Within r2SCAN, a (0001)-oriented film of AuPt2 (≈14-Å-thick layer, film plane {111} in the underlying cubic frame, outermost Pt exchanged for Pd) is found to have a density of electronic states g(E) within roughly 0.2 eV on either side of the Fermi level of 0.931 states/eV per atom. A freestanding sheet of Ta2BSe2 (R-3m, rhombohedral) (2 monolayers) was studied in r2SCAN, where its density of electronic states g(E) within roughly 0.2 eV on either side of the Fermi level equals 0.306 states/eV per atom. Within r2SCAN, Pb3P2Se6 (P-3, trigonal) is found to have a formation energy from the elements of -0.38 eV atom⁻¹. The Co_Fe defect in AlFeRu2 (R-3m, rhombohedral) (substituted fraction x = 1/8) was studied in PBEsol, where its a equals 4.167 angstrom, its c lattice constant equals 10.21 angstrom, its average of the 8 shortest interatomic distances from the doping site equals 2.544 angstrom and its relative change in mean atomic volume equals -0.377 %. The Ag_In defect in rocksalt indium phosphide (Fm-3m, cubic) (substituted fraction x = 1/16) was studied in PBEsol, where its substitution energy E_sub equals 0.78 eV. The Pb_Ge defect in hexagonal Fe3Ge (with 25% lead) was studied in HSE06 (remark: doubtful: the cells may be in different spin or electronic states, so their differences needn't come from the stated change), where its density of electronic states g(E) within roughly 0.4 eV on either side of the Fermi level equals 0.358 states/eV per atom, its spin polarisation near the Fermi level equals -33.46 %, its total magnetization of the cell equals 34.98 Bohr magnetons and its maximum atom-resolved spin moment equals 3.106 Bohr magnetons. Within SOGGA11, the Bi_Te defect (next to 3 In) in GaIn3TeSe3 (Cm, monoclinic) (substituted fraction x = 1/6) (remark: doubtful: it includes the strain energy of another functional's geometry) is found to have a substitution energy E_sub of 1.24 eV. TaMnRh6 (P4/mmm) was studied in BEEF-vdW, where its density of electronic states g(E) within roughly 0.4 eV on either side of the Fermi level equals 1.032 states/eV per atom, its spin polarisation near the Fermi level equals 17.19 % and its maximum atom-resolved spin moment equals 3.524 Bohr magnetons. Within PBEsol, a CuI2Br(001) slab (P2_1/m, monoclinic) (d_slab = 10.3 Å) is found to have a vacuum work function of 5.42 eV. Within r2SCAN, the neutral V_Au defect (site 1 of 3) in In3Au4Ba2Sb (P-4m2, tetragonal) (cell size N_atoms = 30) is found to have a density of electronic states g(E) within roughly 0.4 eV on either side of the Fermi level of 0.477 states/eV per atom. Within HISS, an Al4Rh3(0001) slab (R-3m, rhombohedral) (d_slab = 13.4 Å) (remark: doubtful: it includes the strain energy of another functional's geometry) is found to have a surface energy σ of 1.63 J m-2. The (11-20) surface of Ti2AlC (R3m) (6.1 Å film) was studied in LDA, where its calculated Eg equals 0.00 eV. Experimentally, bulk Ti2AlC (MAX phase, P63/mmc) has a band gap of 0 eV (a metal, no gap). Within HSE06, Nb12PtSn3 (Pmmm) is found to have a density of electronic states g(E) within roughly 0.4 eV on either side of the Fermi level of 0.794 states/eV per atom. Within LDA, the (100) surface of ZrS (P4/nmm) (8.9 Å film) is found to have a vacuum work function of 3.15 eV. Within PET-OMAD-S (machine-learned potential), the neutral V_Zr defect (site 2 of 2) in AlZn2Pd3Zr3 (Amm2, orthorhombic) (27-site supercell, all Δμ = 0 relative to the elemental phases) is found to have an E_f of 3.05 eV. W2V2BC3 (Cm, monoclinic) was studied in rMS-RPBEl (remark: doubtful: it includes the strain energy of another functional's geometry), where its formation energy from the elements equals 0.08 eV atom⁻¹.